We ran DFT-HSE06 on SrIrFeB2 (I-4m2) and found that its net magnetization is 0.48 μB/atom.
We ran vdW-DF-cx on AgNi7 (P4/mmm) (at the lattice parameters of AgCu7) and found that its net magnetization is 0.53 μB/atom.
When Ag4RhNi (I422) is calculated with AM05, the net magnetization is 0.14 μB/atom.
When Cu2MnZrSe4 (Fmm2) is calculated with optPBE-vdW, the net magnetization is 0.00 μB/atom.
When ZrTi2Co6Ge3 (Immm) is calculated with r²SCAN+rVV10, the net magnetization is 0.50 μB/atom.
When NbRuFe4 (F-43m) is calculated with DFT-r2SCAN, the net magnetization is 1.86 μB/atom.
We ran AM05 on InMnGaF6 (P312) (-1.5% biaxial strain in the (0001) plane) and found that its net magnetization is 0.56 μB/atom.
When MnSnF6 (R-3) is calculated with DFT-HSE06 (remark: not the ground state), the net magnetization is 0.62 μB/atom.
When CrAu3 (Pm-3m) is calculated with rVV10, the net magnetization is 1.13 μB/atom.
We ran LDA (VWN) on Mg2NiPd (Fm-3m) (at the lattice parameters of Mg2NiCu) and found that its net magnetization is 0.00 μB/atom.
When K2MnCl4Br2 (I4/mmm) (under biaxial strain of +1.2% in the (001) plane) is calculated with DFT (LDA), the net magnetization is 0.33 μB/atom.
We ran DFT (LDA) on L12 Fe3Ga (under +3% shear between [001] and [110]) and found that its net magnetization is 1.74 μB/atom.
When CrAu2 (P63/mmc) is calculated with DFT (LDA) (remark: not the ground state), the net magnetization is 0.00 μB/atom.
We ran v2-sregTM on BaIrF6 (R-3m) and found that its net magnetization is 0.12 μB/atom.
We ran DFT-r2SCAN on CuMg2As2O8 (P-1) and found that its net magnetization is 0.08 μB/atom.
We ran DFT-r2SCAN on MnGaGe (Fmmm) and found that its net magnetization is 1.00 μB/atom. Experimentally, MnGaGe (Cu2Sb type, P4/nmm) has a saturation moment per atom of 0.553 μB.
We ran PBE0 on Na2MnSnS4 (I-4) (under biaxial strain of +3% in the (001) plane) and found that its net magnetization is 0.00 μB/atom.
When VSSe (P63mc) is calculated with r²SCAN+D3(BJ)+SOC, the net magnetization is 0.34 μB/atom.
We ran PBEsol+SOC on Fe2Co (P-3m1) and found that its net magnetization is 2.27 μB/atom.
We ran DFT-HSE06 on θ-MnN (I4/mmm) (-3% uniaxial strain along [110]) and found that its net magnetization is 0.00 μB/atom.
When BaNi2Sn2O7 (I4/mmm) is calculated with r²SCAN+rVV10 (remark: not the ground state), the net magnetization is 0.33 μB/atom.
We ran DFT-PBEsol on NbMnRuIr (F-43m) (under biaxial strain of +1% in the (111) plane) and found that its net magnetization is 1.19 μB/atom.
When rhombohedral perovskite LaCrO3 is calculated with DFT-r2SCAN (remark: not the ground state), the net magnetization is 0.60 μB/atom.
We ran BEEF-vdW on MnWO4 (P-1) (on the lattice of CuWO4) and found that its net magnetization is 0.83 μB/atom.